Relaxed structures from a DFT study of Ni on Si's site at the C core of the basal 90° Shockley partial in SiC (P63mc)

They can include metastable forms and reference structures, such as a clean host or a free molecule. Learned potentials proposed many of the starting structures, and made any amorphous part.

The defect in the dipole's cell (C448NiSi447, charge +2, net moment 2 μB), relaxed in r2SCAN:
896
Lattice="19.5304 -20.1947 -1.4829 17.7455 20.1947 1.5496 0 0 12.3107" pbc="T T T"
C 7.024 -2.963 -0.072
Si 5.339 -2.251 -0.093
C 19.099 -17.97 -0.03
Si 20.898 -17.343 -0.03
C 20.981 -15.451 -0.007
C 15.685 -15.424 -0.011
Si 17.462 -14.8 -0.005
Si 22.773 -14.825 0
C 17.498 -12.908 0.015
C 22.813 -12.921 0.024
Si 15.736 -12.275 0.015
Si 21.04 -12.286 0.022
Si 26.387 -12.313 0.046
C 10.429 -10.414 0.024
C 15.736 -10.397 0.033
C 21.051 -10.391 0.04
Si 13.964 -9.78 0.033
Si 19.272 -9.76 0.04
Si 24.618 -9.749 0.049
C 8.648 -7.951 0.006
C 13.942 -7.902 0.05
Si 10.422 -7.363 0.036
C 31.81 -5.315 0.029
Si 6.939 -4.85 -0.027
Si 28.177 -4.587 0.034
C 33.728 -2.808 -0.003
C 28.164 -2.609 -0.001
Si 31.958 -2.156 -0.018
C 26.398 -10.397 0.052
C 19.25 -7.864 0.058
C 24.615 -7.832 0.063
C 29.972 -7.826 0.051
Si 15.699 -7.262 0.057
Si 21.022 -7.232 0.064
Si 26.398 -7.182 0.064
C 10.415 -5.512 0.059
C 15.648 -5.379 0.079
C 20.969 -5.339 0.084
C 26.382 -5.259 0.077
Si 12.148 -4.835 0.076
Si 17.395 -4.73 0.085
Si 22.737 -4.695 0.091
C 12.098 -2.952 0.116
C 17.281 -2.837 0.107
C 22.623 -2.799 0.12
Si 10.346 -2.448 0.144
Si 15.488 -2.223 0.115
Si 20.793 -2.188 0.114
Si 26.226 -2.093 0.121
C 15.263 -0.338 0.138
C 20.58 -0.304 0.134
Si 18.769 0.323 0.123
Si 13.434 0.274 0.18
Si 24.032 0.376 0.176
C 25.84 -0.225 0.273
C 9.883 -0.591 0.441
C 8.424 -0.549 1.114
C 29.528 -0.194 1.322
C 2.938 -0.317 1.418
Si 4.762 0.3 1.373
Si 31.399 0.405 1.441
C 4.937 2.186 1.436
Si 6.771 2.776 1.441
Si 18.243 -17.331 1.511
C 23.655 -15.471 1.535
C 18.326 -15.441 1.53
Si 14.833 -14.774 1.532
Si 20.108 -14.811 1.535
Si 7.767 -7.353 1.539
C 7.782 -5.493 1.524
C 4.44 -2.873 1.453
C 30.986 -2.753 1.533
Si 7.908 -2.399 1.457
Si 2.713 -2.213 1.456
Si 34.666 -2.186 1.529
Si 29.187 -2.076 1.508
C 34.872 -0.291 1.495
Si 36.681 0.335 1.506
C 31.574 2.281 1.505
Si 33.359 2.887 1.517
Si 28.172 3.022 1.519
C 6.819 4.677 1.497
C 28.178 4.864 1.543
Si 29.948 5.454 1.54
Si 10.429 10.437 1.543
C 15.8 12.31 1.531
C 21.101 12.286 1.536
Si 17.584 12.932 1.529
Si 22.872 12.889 1.537
Si 12.241 12.973 1.529
C 17.644 14.826 1.509
C 22.913 14.77 1.515
Si 14.097 15.485 1.505
Si 19.434 15.452 1.504
C 19.555 17.351 1.475
Si 17.809 17.996 1.475
C 14.855 -12.894 1.551
C 20.15 -12.913 1.557
C 25.487 -12.945 1.578
Si 13.091 -12.27 1.552
Si 18.382 -12.282 1.557
Si 23.71 -12.294 1.569
C 13.088 -10.405 1.568
C 18.388 -10.394 1.575
C 23.724 -10.39 1.584
Si 11.314 -9.807 1.566
Si 16.614 -9.765 1.576
Si 21.941 -9.755 1.583
Si 27.29 -9.749 1.594
C 11.303 -7.945 1.577
C 16.589 -7.876 1.594
C 21.928 -7.851 1.6
C 27.295 -7.82 1.6
Si 13.056 -7.302 1.591
Si 18.353 -7.244 1.6
Si 23.706 -7.212 1.605
Si 29.079 -7.177 1.589
C 13.022 -5.427 1.616
C 18.296 -5.356 1.621
C 23.666 -5.31 1.624
C 29.091 -5.24 1.576
Si 9.547 -4.934 1.6
Si 14.759 -4.761 1.622
Si 20.054 -4.715 1.627
Si 25.446 -4.652 1.627
Si 30.92 -4.663 1.564
C 19.935 -2.821 1.649
Si 18.126 -2.203 1.649
C 10.479 2.129 1.635
C 15.936 2.2 1.643
C 21.253 2.23 1.641
C 26.437 2.384 1.629
Si 12.294 2.747 1.636
Si 17.7 2.837 1.634
Si 22.986 2.883 1.638
C 12.23 4.664 1.598
C 17.613 4.725 1.607
C 22.922 4.763 1.608
Si 8.626 5.292 1.561
Si 14.018 5.327 1.599
Si 19.377 5.366 1.604
Si 24.663 5.434 1.594
C 8.635 7.221 1.555
C 13.989 7.236 1.576
C 19.339 7.258 1.582
C 24.643 7.302 1.578
C 29.953 7.32 1.56
Si 12.204 7.864 1.568
Si 17.557 7.88 1.577
Si 22.868 7.896 1.578
Si 28.18 7.924 1.563
C 12.206 9.778 1.55
C 17.55 9.771 1.557
C 22.857 9.768 1.563
Si 15.776 10.407 1.551
Si 21.088 10.398 1.556
Si 26.397 10.38 1.566
C 9.566 -3.099 1.656
C 14.659 -2.873 1.65
C 25.358 -2.746 1.664
Si 12.88 -2.276 1.66
Si 23.49 -2.162 1.663
C 12.587 -0.415 1.709
C 17.918 -0.317 1.663
C 23.236 -0.278 1.714
Si 16.101 0.307 1.671
Si 21.42 0.34 1.676
Si 26.557 0.557 1.812
Ni 10.613 0.13 1.984
Si 7.47 0.227 2.771
C 5.625 -0.361 2.887
Si 28.9 0.568 2.877
C 19.1 -17.97 3.047
Si 20.898 -17.344 3.048
Si 6.935 -4.857 3.047
C 7.015 -2.977 2.996
Si 5.33 -2.258 2.98
C 32.218 -0.262 2.984
Si 2.072 0.323 2.965
Si 34.033 0.352 3.027
C 7.673 2.102 2.977
C 2.239 2.213 2.987
Si 4.05 2.83 2.983
Si 5.927 5.336 3.037
C 14.974 14.843 3.047
C 20.291 14.809 3.048
Si 22.07 15.422 3.045
Si 16.777 15.465 3.043
C 16.892 17.365 3.019
C 20.982 -15.451 3.07
C 15.687 -15.423 3.067
Si 17.463 -14.799 3.072
Si 22.773 -14.825 3.077
C 17.498 -12.908 3.092
C 22.813 -12.921 3.102
Si 15.736 -12.275 3.093
Si 21.04 -12.286 3.1
Si 26.387 -12.313 3.124
C 10.428 -10.413 3.102
C 15.736 -10.397 3.111
C 21.052 -10.391 3.118
C 26.398 -10.397 3.129
Si 13.964 -9.779 3.111
Si 19.272 -9.76 3.118
Si 24.618 -9.749 3.127
C 8.649 -7.949 3.085
C 13.942 -7.901 3.128
C 19.251 -7.864 3.136
C 24.615 -7.832 3.141
C 29.973 -7.826 3.129
Si 10.422 -7.361 3.116
Si 15.698 -7.261 3.136
Si 21.022 -7.232 3.142
Si 26.398 -7.183 3.143
C 10.415 -5.508 3.139
C 31.811 -5.315 3.105
Si 28.181 -4.592 3.116
C 33.73 -2.809 3.073
C 28.173 -2.618 3.085
Si 31.961 -2.154 3.059
C 34.2 2.24 3.053
C 28.998 2.395 3.054
Si 9.534 2.689 3.139
Si 30.772 2.953 3.056
C 9.523 4.628 3.119
C 14.931 4.706 3.144
C 20.276 4.738 3.147
C 25.55 4.831 3.133
C 30.807 4.818 3.077
Si 11.318 5.295 3.128
Si 16.707 5.352 3.141
Si 22.029 5.384 3.143
Si 27.302 5.47 3.093
C 11.309 7.218 3.108
C 16.669 7.251 3.118
C 21.996 7.269 3.121
C 27.295 7.328 3.101
Si 9.53 7.866 3.095
Si 14.883 7.872 3.112
Si 20.218 7.885 3.117
Si 25.519 7.915 3.112
C 9.536 9.788 3.083
C 14.881 9.772 3.092
C 20.207 9.769 3.098
C 25.511 9.775 3.106
Si 13.105 10.416 3.086
Si 18.437 10.404 3.092
Si 23.737 10.387 3.099
C 13.126 12.329 3.07
C 18.458 12.301 3.071
C 23.74 12.261 3.081
Si 14.92 12.944 3.066
Si 20.234 12.919 3.07
C 15.646 -5.378 3.16
C 20.969 -5.339 3.161
C 26.384 -5.26 3.156
Si 12.142 -4.822 3.157
Si 17.393 -4.729 3.163
Si 22.738 -4.695 3.169
C 12.08 -2.927 3.199
C 17.275 -2.836 3.185
C 22.624 -2.799 3.196
Si 10.322 -2.41 3.198
Si 15.478 -2.222 3.191
Si 20.793 -2.189 3.19
Si 26.249 -2.099 3.203
C 15.233 -0.338 3.213
C 20.581 -0.304 3.208
Si 13.382 0.278 3.244
Si 18.768 0.323 3.198
C 13.233 2.166 3.188
C 18.606 2.215 3.176
C 23.875 2.265 3.184
Si 15.014 2.814 3.175
Si 20.357 2.853 3.174
Si 25.575 2.976 3.18
Si 24.06 0.386 3.257
C 25.931 -0.218 3.364
C 9.728 -0.59 3.701
C 8.282 -0.571 4.218
C 29.62 -0.201 4.409
C 4.439 -2.874 4.532
Si 7.866 -2.417 4.538
Si 2.711 -2.214 4.534
C 2.931 -0.318 4.495
Si 4.752 0.297 4.458
Si 31.425 0.393 4.523
C 4.932 2.184 4.515
Si 6.765 2.774 4.527
C 18.006 19.892 4.525
Si 18.245 -17.331 4.589
C 23.654 -15.47 4.613
C 18.327 -15.441 4.608
Si 14.834 -14.773 4.61
Si 20.109 -14.811 4.613
C 14.856 -12.893 4.629
C 20.15 -12.913 4.634
Si 13.092 -12.269 4.631
Si 18.383 -12.282 4.635
Si 23.71 -12.294 4.646
C 13.088 -10.404 4.646
Si 11.314 -9.806 4.644
Si 7.769 -7.349 4.618
C 7.784 -5.486 4.602
Si 30.925 -4.665 4.644
C 30.998 -2.76 4.613
Si 34.668 -2.186 4.607
Si 29.209 -2.069 4.588
C 34.875 -0.291 4.57
Si 36.682 0.334 4.582
C 31.584 2.277 4.584
Si 33.363 2.886 4.596
Si 28.164 3.031 4.622
C 6.817 4.677 4.574
C 28.179 4.872 4.623
Si 8.623 5.291 4.641
Si 29.949 5.457 4.623
C 8.634 7.22 4.633
C 29.953 7.322 4.639
Si 12.203 7.864 4.645
Si 28.18 7.924 4.642
C 12.206 9.777 4.627
C 17.55 9.771 4.634
C 22.857 9.768 4.641
Si 10.429 10.437 4.621
Si 15.776 10.407 4.628
Si 21.088 10.397 4.634
Si 26.397 10.381 4.644
C 15.8 12.31 4.608
C 21.1 12.285 4.613
Si 17.584 12.931 4.606
Si 22.871 12.887 4.615
Si 12.241 12.973 4.606
C 17.644 14.826 4.586
C 22.91 14.766 4.592
Si 14.098 15.484 4.583
Si 19.434 15.452 4.581
C 19.555 17.351 4.551
Si 17.809 17.995 4.552
C 25.487 -12.945 4.656
C 18.388 -10.394 4.653
C 23.724 -10.389 4.661
Si 16.614 -9.765 4.654
Si 21.941 -9.755 4.661
Si 27.29 -9.748 4.672
C 11.303 -7.943 4.655
C 16.589 -7.876 4.672
C 21.928 -7.85 4.677
C 27.296 -7.82 4.678
Si 13.055 -7.299 4.668
Si 18.353 -7.243 4.678
Si 23.707 -7.211 4.683
Si 29.08 -7.176 4.668
C 13.019 -5.422 4.693
C 18.295 -5.355 4.698
C 23.667 -5.31 4.701
C 29.093 -5.24 4.656
Si 9.55 -4.917 4.678
Si 14.754 -4.753 4.701
Si 20.054 -4.715 4.704
Si 25.446 -4.65 4.705
C 9.559 -3.065 4.74
C 14.646 -2.858 4.73
C 19.934 -2.821 4.725
C 25.359 -2.744 4.736
Si 18.124 -2.202 4.724
Si 23.494 -2.163 4.737
C 17.913 -0.317 4.735
Si 16.093 0.309 4.745
Si 21.426 0.341 4.745
C 10.502 2.102 4.731
C 15.934 2.2 4.718
C 21.253 2.23 4.716
C 26.434 2.391 4.72
Si 12.305 2.778 4.718
Si 17.699 2.837 4.71
Si 22.987 2.881 4.72
C 12.234 4.674 4.678
C 17.613 4.725 4.684
C 22.923 4.762 4.684
Si 14.021 5.333 4.677
Si 19.377 5.366 4.681
Si 24.663 5.434 4.673
C 13.991 7.239 4.654
C 19.338 7.258 4.659
C 24.644 7.302 4.654
Si 17.557 7.88 4.654
Si 22.868 7.896 4.656
Si 12.864 -2.261 4.752
C 12.549 -0.378 4.827
C 23.248 -0.279 4.781
Si 10.714 0.229 5.008
Si 26.64 0.554 4.979
Si 7.453 0.219 5.856
Si 28.84 0.556 5.917
C 5.608 -0.36 5.973
Si 2.07 0.323 6.045
C 19.102 -17.97 6.126
Si 20.898 -17.344 6.127
C 20.982 -15.451 6.149
C 15.689 -15.424 6.144
Si 6.93 -4.86 6.13
C 7.004 -2.986 6.085
Si 5.325 -2.257 6.065
Si 31.969 -2.154 6.139
C 32.239 -0.264 6.067
Si 34.04 0.35 6.108
C 7.676 2.109 6.054
C 2.237 2.213 6.065
C 34.205 2.239 6.131
C 29.013 2.399 6.13
Si 4.048 2.83 6.063
Si 30.771 2.951 6.133
Si 5.926 5.336 6.115
C 13.126 12.329 6.147
C 18.457 12.3 6.149
Si 14.92 12.944 6.144
Si 20.233 12.918 6.148
C 14.975 14.842 6.124
C 20.289 14.809 6.125
Si 22.068 15.42 6.123
Si 16.778 15.465 6.121
C 16.894 17.364 6.096
Si 17.463 -14.8 6.15
Si 22.773 -14.825 6.156
C 17.499 -12.908 6.17
C 22.813 -12.921 6.18
Si 15.737 -12.274 6.171
Si 21.04 -12.285 6.178
Si 26.387 -12.312 6.202
C 10.428 -10.413 6.18
C 15.736 -10.396 6.188
C 21.051 -10.391 6.195
C 26.398 -10.396 6.207
Si 13.964 -9.778 6.188
Si 19.272 -9.76 6.196
Si 24.618 -9.748 6.204
C 8.648 -7.948 6.162
C 13.942 -7.899 6.205
C 19.251 -7.863 6.213
C 24.615 -7.831 6.218
C 29.973 -7.826 6.207
Si 10.421 -7.356 6.193
Si 15.698 -7.259 6.213
Si 21.022 -7.231 6.219
Si 26.398 -7.18 6.22
C 10.413 -5.502 6.216
C 15.645 -5.375 6.235
C 20.969 -5.338 6.238
C 26.384 -5.256 6.233
C 31.813 -5.317 6.184
Si 12.143 -4.819 6.238
Si 17.393 -4.728 6.241
Si 22.738 -4.694 6.245
Si 28.179 -4.582 6.193
C 33.736 -2.811 6.152
C 28.171 -2.602 6.16
Si 9.537 2.705 6.226
C 9.524 4.63 6.198
C 14.934 4.71 6.222
C 20.275 4.737 6.224
C 25.545 4.835 6.213
C 30.812 4.82 6.154
Si 11.319 5.3 6.209
Si 16.709 5.354 6.218
Si 22.029 5.384 6.22
Si 27.299 5.472 6.173
C 11.309 7.221 6.187
C 16.671 7.252 6.196
C 21.996 7.269 6.198
C 27.294 7.33 6.179
Si 9.53 7.867 6.172
Si 14.884 7.874 6.19
Si 20.218 7.884 6.195
Si 25.519 7.916 6.19
C 9.536 9.789 6.161
C 14.882 9.773 6.17
C 20.207 9.768 6.176
C 25.511 9.776 6.184
Si 13.105 10.416 6.164
Si 18.437 10.404 6.17
Si 23.737 10.388 6.177
C 23.741 12.263 6.159
C 12.083 -2.932 6.282
C 17.276 -2.835 6.262
C 22.624 -2.798 6.271
Si 10.326 -2.4 6.319
Si 15.481 -2.22 6.27
Si 20.794 -2.188 6.265
Si 26.228 -2.08 6.284
C 15.246 -0.335 6.294
C 20.583 -0.303 6.279
Si 13.422 0.281 6.34
Si 18.769 0.324 6.271
Si 24.051 0.372 6.346
C 13.241 2.171 6.268
C 18.605 2.215 6.252
C 23.868 2.261 6.264
Si 15.019 2.819 6.253
Si 20.356 2.852 6.251
Si 25.566 2.977 6.255
C 25.844 -0.223 6.451
C 9.886 -0.57 6.637
C 8.322 -0.562 7.256
C 29.626 -0.196 7.472
Si 4.748 0.297 7.537
C 4.435 -2.875 7.613
Si 7.89 -2.395 7.605
Si 2.709 -2.213 7.614
C 2.927 -0.317 7.577
Si 31.416 0.387 7.592
C 4.933 2.186 7.593
Si 6.769 2.777 7.602
C 19.555 17.35 7.63
Si 17.809 17.995 7.63
C 18.005 19.892 7.604
Si 18.244 -17.331 7.667
C 23.654 -15.47 7.691
C 18.327 -15.441 7.686
Si 14.833 -14.774 7.686
Si 20.109 -14.811 7.691
C 14.856 -12.893 7.706
C 20.15 -12.913 7.712
C 25.486 -12.943 7.734
Si 13.092 -12.269 7.707
Si 18.383 -12.282 7.712
Si 23.71 -12.293 7.724
C 13.088 -10.404 7.723
C 18.388 -10.394 7.73
C 23.724 -10.389 7.739
Si 11.313 -9.805 7.721
Si 16.614 -9.765 7.731
Si 21.941 -9.754 7.738
Si 27.29 -9.747 7.749
C 11.302 -7.942 7.731
C 16.589 -7.875 7.749
Si 7.766 -7.351 7.696
Si 13.056 -7.299 7.746
Si 29.079 -7.174 7.745
C 7.781 -5.493 7.681
C 29.093 -5.237 7.733
Si 30.925 -4.663 7.721
C 30.999 -2.76 7.689
Si 34.67 -2.187 7.686
Si 29.21 -2.055 7.661
C 34.88 -0.292 7.652
Si 36.684 0.334 7.663
C 31.588 2.275 7.66
Si 33.362 2.884 7.673
Si 28.165 3.027 7.687
C 6.817 4.68 7.653
C 28.178 4.872 7.699
Si 8.623 5.294 7.718
Si 24.66 5.436 7.75
Si 29.948 5.455 7.698
C 8.634 7.222 7.711
C 13.992 7.24 7.732
C 19.339 7.258 7.737
C 24.642 7.304 7.732
C 29.953 7.322 7.716
Si 12.204 7.866 7.723
Si 17.558 7.88 7.732
Si 22.867 7.897 7.733
Si 28.18 7.925 7.719
C 12.206 9.779 7.705
C 17.55 9.772 7.712
C 22.856 9.769 7.718
Si 10.43 10.438 7.699
Si 15.776 10.408 7.706
Si 21.087 10.397 7.712
Si 26.397 10.382 7.722
C 15.8 12.31 7.686
C 21.099 12.284 7.691
Si 17.584 12.931 7.684
Si 22.869 12.885 7.693
Si 12.242 12.973 7.684
C 17.644 14.825 7.663
C 22.907 14.763 7.671
Si 14.1 15.483 7.661
Si 19.434 15.452 7.66
C 21.928 -7.85 7.755
C 27.296 -7.819 7.756
Si 18.353 -7.243 7.755
Si 23.706 -7.211 7.76
C 13.021 -5.424 7.771
C 18.296 -5.355 7.775
C 23.665 -5.31 7.779
Si 9.543 -4.918 7.758
Si 14.756 -4.754 7.779
Si 20.055 -4.714 7.781
Si 25.444 -4.649 7.783
C 9.559 -3.084 7.824
C 14.653 -2.86 7.809
C 19.936 -2.82 7.802
C 25.351 -2.747 7.817
Si 12.873 -2.261 7.83
Si 18.127 -2.202 7.801
Si 23.486 -2.159 7.816
C 17.921 -0.316 7.812
Si 16.106 0.31 7.824
Si 21.417 0.34 7.827
C 10.509 2.091 7.807
C 15.937 2.202 7.796
C 21.248 2.23 7.794
C 26.431 2.391 7.791
Si 12.306 2.776 7.798
Si 17.701 2.838 7.788
Si 22.983 2.88 7.795
C 12.236 4.675 7.756
C 17.614 4.726 7.762
C 22.92 4.762 7.762
Si 14.022 5.334 7.755
Si 19.378 5.366 7.759
C 12.577 -0.376 7.91
C 23.218 -0.279 7.864
Si 26.623 0.546 8.033
Si 10.714 0.199 8.064
Si 7.487 0.217 8.914
C 5.624 -0.358 9.041
Si 28.83 0.549 8.967
Si 5.332 -2.252 9.138
C 32.237 -0.264 9.143
Si 2.073 0.323 9.127
C 7.684 2.109 9.127
C 2.238 2.213 9.145
Si 4.05 2.83 9.14
C 19.099 -17.97 9.205
Si 20.898 -17.343 9.204
C 20.981 -15.451 9.226
C 15.687 -15.424 9.221
Si 17.462 -14.8 9.227
Si 22.773 -14.824 9.233
C 17.498 -12.908 9.248
Si 15.737 -12.275 9.248
C 8.648 -7.949 9.24
Si 6.934 -4.853 9.205
C 7.013 -2.975 9.156
C 33.735 -2.812 9.23
C 28.167 -2.603 9.235
Si 31.968 -2.153 9.215
Si 34.036 0.35 9.185
C 34.204 2.239 9.209
C 29.008 2.395 9.201
Si 30.768 2.947 9.204
C 30.811 4.818 9.23
Si 5.925 5.338 9.192
Si 27.298 5.472 9.247
Si 9.53 7.869 9.249
C 9.536 9.79 9.238
C 14.882 9.773 9.248
Si 13.105 10.416 9.242
Si 18.437 10.404 9.248
C 13.127 12.329 9.226
C 18.457 12.3 9.227
C 23.739 12.261 9.237
Si 14.92 12.944 9.222
Si 20.233 12.918 9.226
C 14.976 14.841 9.203
C 20.288 14.809 9.204
Si 22.067 15.421 9.202
Si 16.779 15.465 9.199
C 16.896 17.364 9.175
C 22.813 -12.921 9.257
Si 21.04 -12.285 9.255
Si 26.387 -12.311 9.279
C 10.428 -10.414 9.257
C 15.736 -10.397 9.265
C 21.051 -10.391 9.273
C 26.398 -10.396 9.285
Si 13.964 -9.78 9.265
Si 19.272 -9.76 9.273
Si 24.618 -9.748 9.282
C 13.943 -7.902 9.281
C 19.25 -7.864 9.291
C 24.615 -7.831 9.296
C 29.973 -7.825 9.284
Si 10.421 -7.359 9.27
Si 15.699 -7.261 9.29
Si 21.022 -7.231 9.297
Si 26.398 -7.18 9.298
C 10.414 -5.507 9.294
C 15.647 -5.376 9.312
C 20.968 -5.339 9.316
C 26.383 -5.257 9.311
C 31.812 -5.317 9.262
Si 12.143 -4.823 9.313
Si 17.395 -4.729 9.318
Si 22.737 -4.695 9.323
Si 28.178 -4.581 9.268
C 17.281 -2.835 9.34
Si 15.488 -2.22 9.348
Si 20.793 -2.188 9.344
C 13.247 2.172 9.347
C 18.605 2.215 9.331
C 23.865 2.261 9.339
Si 9.544 2.703 9.295
Si 15.023 2.821 9.332
Si 20.355 2.853 9.328
Si 25.565 2.976 9.322
C 9.526 4.631 9.274
C 14.936 4.711 9.299
C 20.275 4.738 9.302
C 25.544 4.835 9.289
Si 11.321 5.301 9.286
Si 16.71 5.355 9.296
Si 22.028 5.385 9.297
C 11.31 7.222 9.264
C 16.671 7.252 9.274
C 21.995 7.269 9.276
C 27.294 7.33 9.256
Si 14.885 7.874 9.268
Si 20.218 7.885 9.273
Si 25.519 7.916 9.268
C 20.207 9.768 9.254
C 25.511 9.776 9.262
Si 23.736 10.387 9.255
C 12.088 -2.936 9.358
C 22.621 -2.799 9.351
Si 10.329 -2.406 9.39
Si 26.224 -2.08 9.358
C 15.259 -0.335 9.373
C 20.576 -0.304 9.362
Si 13.438 0.282 9.417
Si 18.769 0.324 9.352
Si 24.04 0.371 9.416
C 25.833 -0.223 9.52
C 9.903 -0.571 9.711
C 8.325 -0.552 10.339
C 29.619 -0.199 10.541
Si 4.772 0.297 10.612
Si 18.242 -17.331 10.745
C 4.443 -2.871 10.691
Si 7.893 -2.387 10.678
Si 2.715 -2.213 10.692
Si 29.206 -2.059 10.733
C 2.942 -0.317 10.657
C 34.869 -0.291 10.734
Si 36.679 0.335 10.743
Si 31.407 0.388 10.661
C 4.939 2.185 10.67
C 31.585 2.274 10.735
Si 6.773 2.777 10.673
Si 33.36 2.884 10.748
C 6.818 4.68 10.729
C 17.644 14.826 10.742
C 22.909 14.766 10.748
Si 14.099 15.483 10.738
Si 19.434 15.452 10.738
C 19.555 17.351 10.711
Si 17.809 17.996 10.71
C 18.005 19.892 10.687
C 23.655 -15.47 10.768
C 18.325 -15.441 10.764
Si 14.833 -14.774 10.763
Si 20.108 -14.811 10.768
C 14.856 -12.894 10.784
C 20.15 -12.913 10.79
C 25.487 -12.945 10.811
Si 13.092 -12.271 10.784
Si 18.382 -12.282 10.79
Si 23.71 -12.294 10.802
C 13.088 -10.406 10.801
C 18.388 -10.394 10.808
C 23.724 -10.389 10.816
Si 11.314 -9.807 10.798
Si 16.614 -9.766 10.808
Si 21.941 -9.755 10.816
Si 27.29 -9.748 10.827
C 11.303 -7.946 10.809
C 16.589 -7.877 10.826
C 21.927 -7.851 10.833
C 27.295 -7.82 10.833
Si 7.766 -7.351 10.773
Si 13.057 -7.303 10.822
Si 18.353 -7.244 10.833
Si 23.705 -7.212 10.838
Si 29.079 -7.175 10.822
C 7.78 -5.491 10.758
C 13.024 -5.43 10.845
C 29.091 -5.238 10.809
Si 9.544 -4.925 10.833
Si 30.923 -4.664 10.797
C 30.995 -2.761 10.765
Si 34.666 -2.186 10.764
Si 28.165 3.028 10.754
C 12.238 4.676 10.833
C 17.615 4.726 10.84
C 22.921 4.763 10.84
C 28.178 4.872 10.775
Si 8.624 5.296 10.791
Si 14.023 5.334 10.832
Si 19.378 5.366 10.837
Si 24.661 5.435 10.826
Si 29.948 5.455 10.772
C 8.634 7.223 10.787
C 13.992 7.24 10.809
C 19.339 7.259 10.815
C 24.643 7.303 10.811
C 29.953 7.322 10.793
Si 12.205 7.866 10.801
Si 17.558 7.88 10.81
Si 22.867 7.897 10.811
Si 28.18 7.924 10.796
C 12.206 9.779 10.783
C 17.55 9.772 10.79
C 22.856 9.768 10.796
Si 10.43 10.438 10.776
Si 15.776 10.407 10.784
Si 21.087 10.398 10.789
Si 26.397 10.381 10.799
C 15.8 12.31 10.765
C 21.1 12.285 10.769
Si 17.584 12.932 10.762
Si 22.87 12.887 10.77
Si 12.242 12.973 10.762
C 18.297 -5.356 10.853
C 23.664 -5.311 10.857
Si 14.758 -4.757 10.855
Si 20.055 -4.715 10.859
Si 25.443 -4.651 10.859
C 9.559 -3.089 10.896
C 14.658 -2.863 10.884
C 19.937 -2.821 10.882
C 25.35 -2.748 10.894
Si 12.88 -2.267 10.901
Si 18.129 -2.202 10.881
Si 23.484 -2.161 10.894
C 17.924 -0.317 10.894
C 23.216 -0.28 10.942
Si 16.112 0.309 10.903
Si 21.413 0.34 10.906
C 10.513 2.094 10.881
C 15.939 2.201 10.876
C 21.248 2.23 10.873
C 26.429 2.393 10.861
Si 12.311 2.778 10.875
Si 17.702 2.838 10.867
Si 22.983 2.881 10.87
C 12.589 -0.381 10.98
Si 10.751 0.212 11.122
Si 26.612 0.549 11.082
Si 7.525 0.235 11.988
Si 28.815 0.556 12.017
C 5.654 -0.357 12.13
C 32.205 -0.263 12.228
Si 2.074 0.324 12.199
C 7.687 2.117 12.204
C 2.239 2.214 12.221
Si 4.051 2.83 12.215
Si 34.026 0.353 12.267
C 34.198 2.24 12.288
C 29.006 2.393 12.273
Si 30.766 2.949 12.275
C 9.526 4.638 12.347
C 30.81 4.818 12.307
Si 5.927 5.336 12.269
Si 27.301 5.47 12.324
C 11.31 7.221 12.342
C 27.295 7.328 12.334
Si 9.53 7.867 12.327
Si 14.884 7.872 12.346
Si 25.519 7.915 12.345
C 9.536 9.789 12.316
C 14.882 9.772 12.326
C 20.207 9.769 12.332
C 25.511 9.775 12.339
Si 13.105 10.416 12.32
Si 18.437 10.404 12.326
Si 23.737 10.387 12.332
C 13.126 12.329 12.304
C 18.458 12.301 12.305
C 23.74 12.261 12.314
Si 14.92 12.944 12.3
Si 20.234 12.919 12.303
C 14.975 14.842 12.281
C 20.291 14.81 12.282
Si 22.071 15.423 12.279
Si 16.777 15.465 12.277
C 16.893 17.365 12.253
C 13.246 2.165 12.423
C 18.606 2.215 12.411
C 23.868 2.263 12.417
Si 9.539 2.71 12.366
Si 15.02 2.818 12.41
Si 20.356 2.853 12.407
Si 25.567 2.978 12.391
C 14.935 4.708 12.377
C 20.276 4.738 12.381
C 25.546 4.833 12.368
Si 11.321 5.3 12.363
Si 16.709 5.354 12.374
Si 22.028 5.385 12.375
C 16.67 7.252 12.352
C 21.996 7.269 12.354
Si 20.218 7.885 12.351
C 18.007 19.892 13.761
